{"formula": "free-standing (001) slab of tetragonal (P42/nmc) HfO2 with 4 cation layers", "case": "indexed on a 3.6 × 3.6 × 5.2 Å cell, with 2 H2O taken up on each face per 25 Å² cell", "xc": "LDA on r2SCAN+rVV10 geometries", "remark": "not checked against measurements; the film left that phase as it relaxed, and what it became depends on the search", "surface excess energy per unit area relative to the parent crystal and gaseous H2O at 0 K, averaged over both sides [J m⁻²]": -0.626, "energy with respect to the bulk monoclinic (P21/c) phase and isolated H2O at 0 K [meV per cation]": -133.8}
{"formula": "a free-standing (010) film of 2 cation layers cut from polar orthorhombic (Pca21) ZrO2", "case": "polar axis c, with 2 × (O replaced by 2 F) on each face per 27 Å² cell", "xc": "HSE06 on r2SCAN+rVV10 geometries", "remark": "not checked against measurements; the film left that phase as it relaxed, and what it became depends on the search", "slab excess energy over the bulk crystal and isolated HF and H2O at 0 K, divided by the combined area of both faces [J m⁻²]": -1.457, "relative energy (references: monoclinic P21/c bulk, free HF and free H2O, 0 K) [meV per cation]": -1156.6, "absolute vacuum-level difference between the two surfaces [eV]": 0.00}